Task: estimate the r2SCAN+D3(BJ) result for monoclinic Ga$_{2}$ZnSe$_{2}$S$_{2}$ in Pm (remark: doubtful: it includes the strain energy of another functional's geometry).
Answer: E$_{mix}$ (ref. ZnGa$_{2}$Se$_{4}$ and ZnGa$_{2}$S$_{4}$, both R3m) 8.657 meV/atom